Compound  Space group  System  Theory  Remark  Result
SrZn4Sb4  I4/m  -  HSE  -  cell volume per atom 23.9 A^3/atom
K₃NbO₄  I4̄2m, tetragonal  -  HSE  -  heat of formation -2.27 eV atom⁻¹
AuInSn  C2/m, monoclinic  -  PET-OMat-S (machine-learned potential)  -  Hill shear modulus 5.14 GPa; VRH Young's modulus 14.90 GPa; Poisson's ratio (Voigt–Reuss–Hill average) 0.448; vL (polycrystal) 2.418 km/s; polycrystalline transverse sound velocity 0.745 km/s; ΘD (elastic) 85.60 K
Pt₃Ag₂Cu₂  I4mm, tetragonal  -  LDA  doubtful: it includes the strain energy of another functional's geometry  heat of formation 0.00 eV atom⁻¹
TiTaCo₃Cu  R3m, rhombohedral  -  PBEsol+DMFT  -  max. long-lived d moment (PM state) 0.242 μB; largest instantaneous d-electron local moment 1.629 μB; ratio of the quasiparticle effective mass to the band mass 1.378
Ne  Fm3̄m, cubic  -  PET-OMat-S+D3(BJ) (machine-learned potential)  -  Hill shear modulus 8.54 GPa; VRH Young's modulus 21.44 GPa; elastic tensor component C11 21.98 GPa; elastic tensor component C12 10.93 GPa; elastic tensor component C44 11.43 GPa; Poisson's ratio (Voigt–Reuss–Hill average) 0.256
Sc₄In₃Se  Cmmm, orthorhombic  at the lattice parameters of Sc₄In₃Te  HSE  -  calculated electronic band gap 0.00 eV
HfZr₂S₃Se₃  R3, rhombohedral  -  LDA  -  harmonic mean of the directional hole effective masses 0.282 m_0
LaPt4AuGa2  R-3m  on the lattice of LaPt4CuGa2  GGA-PBEsol  -  density of electronic states g(E) within roughly 0.2 eV on either side of the Fermi level 0.449 states/eV per atom
Ta₅Ti₃  Im3̄m, cubic  at the lattice parameters of Ta₅W₃  r²SCAN  without LO-TO splitting  ω_max(Γ) 228 1/cm
MnPd₆Au₂  C2/m, monoclinic  -  r²SCAN  -  cell volume per atom 15.5 A^3/atom
In₅AlP₅Bi  P3m1, trigonal  -  GFN1-xTB (tight binding)  -  cell volume per atom 27.6 A^3/atom
Ti₂SiPTe₂  P4̄m2, tetragonal  -  rVV10  -  heat of formation -0.63 eV atom⁻¹
Cr₆C₅  C2/m, monoclinic  -  GGA-PBEsol  -  heat of formation -0.08 eV atom⁻¹
ZrPt₃Se₅Te₃  P3m1, trigonal  -  rev-vdW-DF2  -  heat of formation -0.49 eV atom⁻¹
α-B  R-3m  +1.6% biaxial strain in the (11-20) plane  HSE  -  relative change in the (112̄0) interplanar spacing -0.435 %
Fe₂Ni  Immm, orthorhombic  -  RPA@PBEsol  doubtful: it includes the strain energy of another functional's geometry  heat of formation -0.01 eV atom⁻¹
Hf₂NbAl  Cmcm, orthorhombic  -  GGA-PBEsol  -  cell volume per atom 18.8 A^3/atom
Zn₂SiSe₄  Fd3̄m, cubic  -  LDA  -  vL (polycrystal) 4.629 km/s; polycrystalline transverse sound velocity 2.181 km/s; ΘD (elastic) 268.2 K
TaNb3As2N2  Cm  -  GGA-PBEsol  -  heat of formation -0.79 eV atom⁻¹
LiFeBr₂I₂  C2, monoclinic  (001) biaxial strain, ε = -1.5%  HSE  -  maximum first-shell bond length around iodine 2.807 Å; relative change in the (001) interplanar spacing 1.089 %
PdPt₄Ni₃  I4/mmm, tetragonal  under biaxial strain of +1.5% in the (110) plane, other dimensions fixed  r²SCAN  -  density of electronic states g(E) within roughly 0.2 eV on either side of the Fermi level 0.887 states/eV per atom; electron spin polarization in an energy window around EF -57.59 %; highest spin magnetic moment among all atomic sites 1.052 μB; strain-induced change in total energy 9.678 meV atom⁻¹; average in-plane normal stress (+ tensile, − compressive) 7.144 GPa
Ti2ZrSe4Te2  P-3m1  -  vdW-DF2  -  cell volume per atom 28.5 A^3/atom
C6H16O14  P-1  at 1 GPa  r²SCAN+D3(BJ)  -  calculated electronic band gap 5.69 eV